Calculated properties

The 18 In atoms in a-In–Ga–Zn–O with cation ratio In:Ga:Zn = 1:1:2 (sample 2, generated by quenching, no defect introduced) was studied in HSE06 on r2SCAN geometries (remark: such values missed their lab check, which had only other elements; a learned potential made the glass), where its overall mean magnitude of the ¹¹⁵In NMR quadrupolar coupling C_Q equals 233 MHz, its mean indium-115 quadrupolar coupling magnitude C_Q for the 11 atoms with 5 oxygen nearest neighbours equals 225 MHz and its mean indium-115 quadrupolar coupling magnitude C_Q for the 7 atoms with 6 oxygen nearest neighbours equals 245 MHz.

Within HSE06 on r2SCAN geometries, a-In–Ga–Zn–O with cation ratio In:Ga:Zn = 4:2:3 (defects: none) (remark: such values missed their lab check, which had only other elements; a learned potential made the glass) is found to have a ¹¹⁵In NMR quadrupolar coupling C_Q (mean absolute value, averaged over 6 melt-quench models) of 209 MHz, a smallest site-averaged ¹¹⁵In C_Q magnitude among 6 quenched models of 192 MHz, a largest site-averaged ¹¹⁵In C_Q magnitude among 6 quenched models of 221 MHz and a scatter (1σ) of the mean size of the quadrupole coupling C_Q of ¹¹⁵In (over 6 quenched samples) of 10 MHz.